Simulation summary

At the hybrid DFT (HSE06) level, Na2CdSe2 in Ibam shows a computed E_g of 2.2 eV.
According to DFT (PBE), YB3C3 in Pm-3n (no spin) has a ΔH_f of -0.1 eV per atom.
According to r2SCAN+D3, MgSiO2(OH)2 in Pm has an average volume per atom of 8 Å^3/atom.
At the r2SCAN with spin-orbit coupling level, MgZnSe2 in I-42d shows a spin-orbit split-off energy Δ_SO (r2SCAN) of 0.370 eV, a spin splitting at the top of the valence band with the r2SCAN meta-GGA of 0.000 meV, a valence-band-edge Rashba constant calculated with r²SCAN of 0.01 eV Å, a r2SCAN spin splitting at the conduction band minimum of 0.000 meV and a Rashba coupling strength α_R at the bottom of the conduction band in r2SCAN of 0.00 eV Å.
At the r2SCAN+rVV10 level, Cs2BiCuCl6 in R-3m shows a ΔH_f of -1.6 eV per atom.
According to r2SCAN+rVV10, CaAl2SbSe4 in P-3m1 has a crystal density of 4.09 g/cm^3, a decomposition energy (negative if stable) of 98 meV/atom and an E_coh per atom of 4.04 eV per atom.
At the DFT (r2SCAN) level, CdInAlTe4 in Pc shows an average volume per atom of 35 Å^3/atom.
According to DFT (r2SCAN), RbCrO3F in Cc has a crystal density of 3.19 g/cm^3, a decomposition energy (negative if stable) of -3 meV/atom and an E_coh per atom of 4.47 eV per atom.
At the DFT (r2SCAN) level, Na5InS4 in I222 shows a decomposition energy (negative if stable) of 44 meV/atom.
At the r2SCAN+U level, Na3MnNbO5 in P-1 shows a ΔH_f of -2.4 eV per atom.
At the DFT (r2SCAN) level, Si2As2Te in Imm2 shows a ΔH_f of 0.0 eV per atom.
At the a learned potential, which relaxed it where DFT didn't level, Na7Fe2O2Cl9 in I4/mmm shows a MLIP-relaxed volume of 21.00 Å^3/atom, a formation energy from geometry optimization with a machine learning interatomic potential alone of -1.883 eV per atom and a MLIP E_hull (MLIP-relaxed structure) of 46 meV/atom.
According to r2SCAN+D4, C5H3N2Cl5 in P1 has a decomposition energy (negative if stable) of 176 meV/atom.
At the PBEsol+DMFT at 600 K level, La3Ni2O6 in I4/mmm (double counting: following, kelvin: 600) shows a magnetic-ion contribution to the states at the poorer edge of the DMFT gap (0 if there is no gap or a wide band sets it) of 0.0 %.
At the r2SCAN+rVV10 level, rock-salt ErSb in Fm-3m (remark: 4f moments left out) shows a magnetic moment of 0.0 μB/atom.
According to r2SCAN+rVV10, potassium stannate in Cmc21 has a ΔH_f of -1.8 eV per atom.
According to r2SCAN+rVV10, RaNiI6 in R-3m has a largest site-resolved magnetic moment of 0.82 μB, a μ_0M of 0.01 T, an absolute DOS spin polarization at E_F of 44 % and an energetic preference for ferromagnetism over the lowest-lying alternative ordering of 7 meV per magnetic atom.
At the r2SCAN+U level, Na2MnF5 in P4/mmm shows a magnetic moment of 0.0 μB/atom.
According to DFT (r2SCAN), a (133) slab of Th2Ru3Os2B4 in Fmmm has a surface energy per unit area of 2.2 J/m².
According to HSEsol, Ba2SbCl3 in Pnma has a computed smallest direct band-gap energy E_g,dir of 1.47 eV, a computed electronic band gap E_g with SOC included of 1.41 eV, a crystal density of 4.61 g/cm^3 and a decomposition energy (negative if stable) of 108 meV/atom.
At the an optimally tuned hybrid (PBE-based, with a spin-orbit correction) level, alpha-gallium oxide shows a computed difference between the minimum direct gap and the fundamental gap with the optimally tuned hybrid functional of 0.24 eV.
At the DFT (r2SCAN) level, Li3CoNiGa3 in R3m (NM calculation) shows a ΔH_f of -0.3 eV per atom.
At the r2SCAN+rVV10 level, PdGa2S4 in I4/m shows a crystal density of 4.34 g/cm^3, a decomposition energy (negative if stable) of 27 meV/atom and an E_coh per atom of 3.95 eV per atom.
According to DFT (PBE), KPt2B2 in I4/mmm has a crystal density of 7.66 g/cm^3, a decomposition energy (negative if stable) of 147 meV/atom, an E_coh per atom of 4.95 eV per atom and a N(E_F) of 0.39 per eV per atom.
According to r2SCAN+U, FeThBr6 in C2/c has a crystal density of 4.58 g/cm^3 and a decomposition energy (negative if stable) of 29 meV/atom.
According to DFT (r2SCAN), LaPt2Be in Cmcm has a computed E_g of 0.0 eV.
According to DFT (PBE), NaSnP in P63mc has a ΔH_f of -0.3 eV per atom.
At the DFT (PBE) level, TmScPt2 in Fm-3m shows a crystal density of 13.00 g/cm^3, a decomposition energy (negative if stable) of 44 meV/atom and a N(E_F) of 0.56 per eV per atom.
According to DFT (r2SCAN), CsCuO2 in Cmcm has a crystal density of 4.32 g/cm^3, a decomposition energy (negative if stable) of -82 meV/atom and an E_coh per atom of 3.71 eV per atom.
At the r2SCAN+rVV10 level, cubic perovskite thallium cadmium chloride shows a ΔH_f of -1.3 eV per atom.
At the r2SCAN+rVV10 level, HgReCl6 in P-31c shows an average volume per atom of 26 Å^3/atom.
At the DFT (PBE) level, TiFe2As in I4/mmm shows a largest site-resolved magnetic moment of 0.95 μB, a μ_0M of 0.00 T, an absolute DOS spin polarization at E_F of 0.0 % and an energetic preference for ferromagnetism over the lowest-lying alternative ordering of -22 meV per magnetic atom.